Computed values

1. K₂SiGeH₆ [Pm]: DFT-r2SCAN ⟨dNN⟩ (K site, 9-fold coordination) 2.875 Å